{"compound": "CaCu2SiSeS3", "space_group": "Cm", "method": "r2SCAN", "modulus of elasticity in shear [GPa]": 21, "Young's modulus of elasticity [GPa]": 57}
{"compound": "TiMgN2", "space_group": "No. 166", "method": "r2SCAN+rVV10", "modulus of elasticity in shear [GPa]": 174, "Young's modulus of elasticity [GPa]": 413}
{"compound": "alpha-magnesium orthogermanate", "lab value": "shear modulus 72 GPa (olivine, single crystal, 298 K, isotropic average)", "method": "r2SCAN", "modulus of elasticity in shear [GPa]": 74, "Young's modulus of elasticity [GPa]": 186}
{"compound": "Li4WO5", "space_group": "I4", "method": "r2SCAN", "modulus of elasticity in shear [GPa]": 63, "Young's modulus of elasticity [GPa]": 148}